crystal  symmetry  case  functional  remark  result
TaRh₂Al₅  #8  -  DFT (r2SCAN)  -  formation energy -0.5 eV per atom
CdPb₄Se₅  #139  +2% (110) biaxial strain  DD-PBE0  -  computed smallest direct gap 0.961 eV
Hg₂CdSn₂S₅  #160  -  r2SCAN+rVV10  -  density of states within about 0.2 eV of the Fermi energy 0.176 states/eV per atom
Fe₂PdAlC  #123  -  DFT (r2SCAN)  doubtful; without LO-TO splitting  top zone-centre optical mode 692 cm^-1
Ti₂TaV₃C₄  #164  at 8 gigapascals  r2SCAN+rVV10  -  magnetization M 0.2 μ_B/atom
Nb₃ReS₆Se₂  #44  -  r2SCAN+D3(BJ)  -  computed energy band gap 0.0 eV
C₁₂H₁₂N₂Te₂  #2  -  rVV10  -  harmonic average of the effective mass of holes over crystal directions 1.107 m_e
YMnFeGe2  I-4m2  +1.5% biaxial strain in the (001) plane, other dimensions held  PBEsol+DMFT  -  largest long-lived d-shell local moment in the paramagnetic state 2.452 μB; largest instantaneous d-shell magnetic moment 2.898 μB